DFT results

We ran r2SCAN molecular dynamics on the recoil ejection of CuS from the surface of initially clean Cu(111) surface with S at a coverage of 1.5 × 10¹⁴ cm⁻² (single trajectory, E_recoil = 9.019 eV, whole-group kick of CuS (shared ligands counted) outward along the surface normal, 9 Cu-Cu + 2 S-Cu anchoring bonds, Cu depth 1.60 Å below the highest atom, 0.66 nm² cell at 0 K) and found that its Ek of CuS normal to the surface (t = 13.61 fs) is 7.99 eV, its Ek of CuS normal to the surface (t = 26.54 fs) is 6.61 eV, its Ek of CuS normal to the surface (t = 39.99 fs) is 5.34 eV, its Ek of CuS normal to the surface (t = 57.45 fs) is 4.02 eV, its Ek of CuS normal to the surface (t = 74.33 fs) is 3.14 eV and its Ek of CuS normal to the surface (t = 95.02 fs) is 2.46 eV.